DFT results

Task: estimate the PET-OMAD-S (machine-learned potential) result for tetragonal Nb3Mo5 (P4/mmm, no. 123).
Answer: bulk modulus B 218 GPa

Q: What does Stillinger-Weber (force field) give for monoclinic Cd2HgS2Te (Cm, no. 8)?
A: The bulk modulus B is 55 GPa.

Task: estimate the PET-OMat-S (machine-learned potential) result for PdPt2SbTe (P21/m).
Answer: bulk modulus B 80 GPa

Q: What does PET-OMat-S (machine-learned potential) give for TaSTe (F-43m) (on the lattice of HfSTe)?
A: The bulk modulus B is 25 GPa.

Task: estimate the PET-OMAD-S+D3(BJ) (machine-learned potential) result for tetragonal KSrBi (P4/nmm, no. 129).
Answer: bulk modulus B 16 GPa

Task: estimate the LDA result for 4H-SiC.
Answer: bulk modulus B 227 GPa
When it is measured, the bulk modulus is 220 GPa (4H, 300 K, adiabatic, from measured elastic constants).

Task: estimate the r²SCAN result for rhombohedral Sr2AsBr (R-3m, no. 166).
Answer: bulk modulus B 30 GPa

Task: estimate the EAM (force field) result for orthorhombic Ta6W5Mo (Immm, no. 71).
Answer: bulk modulus B 238 GPa

Q: What does LDA give for tetragonal BaPbO2 (P4/mmm, no. 123) (on the lattice of BaCaO2)?
A: The bulk modulus B is 135 GPa.

Task: estimate the EAM (force field) result for CoNi5Al (I4mm) (remark: doubtful: it relaxed to a cell whose proportions differ from the given one's by over 8%).
Answer: bulk modulus B 117 GPa

Task: estimate the SevenNet-l3i5+D3(BJ) (machine-learned potential) result for BaBiLiSSe2 (Cmcm).
Answer: bulk modulus B 46 GPa

Task: estimate the GGA-PBEsol result for L21 NbRu2Al.
Answer: bulk modulus B 249 GPa

Task: estimate the r²SCAN result for cubic V6SnGe (Pm-3, no. 200).
Answer: bulk modulus B 184 GPa

Q: What does SG4 give for tetragonal Zn4O3Te (I-42m, no. 121)?
A: The bulk modulus B is 102 GPa.

Task: estimate the MACE-MPA-0 (machine-learned potential) result for hexagonal Nb2Cu3Ti (P63/mmc, no. 194).
Answer: bulk modulus B 142 GPa

Task: estimate the PET-OMAD-S (machine-learned potential) result for monoclinic Ag2MgSnSTe3 (Cc, no. 9).
Answer: bulk modulus B 37 GPa

Task: estimate the PET-OMat-S (machine-learned potential) result for orthorhombic YAg4Ga (Cmmm, no. 65).
Answer: bulk modulus B 76 GPa

Task: estimate the PET-OMat-S (machine-learned potential) result for trigonal HfCo2P2 (P-3m1, no. 164).
Answer: bulk modulus B 177 GPa

Task: estimate the r²SCAN result for monoclinic Cu4AgAl (C2/m, no. 12).
Answer: bulk modulus B 142 GPa

Q: What does vdW-DF-C09 give for orthorhombic MgTiHgGa (Pmmm, no. 47)?
A: The bulk modulus B is 98 GPa.

Task: estimate the PET-OMAD-S (machine-learned potential) result for KRhS2 (R3m).
Answer: bulk modulus B 70 GPa

Task: estimate the Stillinger-Weber (force field) result for CdHg5S2Te4 (P3m1).
Answer: bulk modulus B 49 GPa

Q: What does r²SCAN give for monoclinic CaMg5GaSn (C2/c, no. 15)?
A: The bulk modulus B is 42 GPa.

Task: estimate the r²SCAN result for tetragonal MnRh2In4 (P4/mmm, no. 123).
Answer: bulk modulus B 115 GPa

Q: What does PET-OMat-S+D3(BJ) (machine-learned potential) give for orthorhombic KTlCdSiS4 (I222, no. 23)?
A: The bulk modulus B is 33 GPa.

Task: estimate the GGA-PBEsol result for monoclinic MgCd3SeTe3 (Cm, no. 8).
Answer: bulk modulus B 42 GPa

Task: estimate the r²SCAN result for tetragonal Rh7Co (I4/mmm, no. 139).
Answer: bulk modulus B 266 GPa

Q: What does PET-OMat-S (machine-learned potential) give for tetragonal Ir8Ge (I4/mmm, no. 139)?
A: The bulk modulus B is 290 GPa.

Task: estimate the SevenNet-0 (machine-learned potential) result for monoclinic NaTiHfTe4 (Cm, no. 8).
Answer: bulk modulus B 18 GPa

Task: estimate the SevenNet-0 (machine-learned potential) result for tetragonal Ba2HfGeO6 (P4/mmm, no. 123).
Answer: bulk modulus B 156 GPa

Q: What does Stillinger-Weber (force field) give for Cd3HgSe2Te2 (Amm2)?
A: The bulk modulus B is 47 GPa.

Q: What does Hartree-Fock give for orthorhombic FrTlMnF5 (Pmmm, no. 47)?
A: The bulk modulus B is 19 GPa.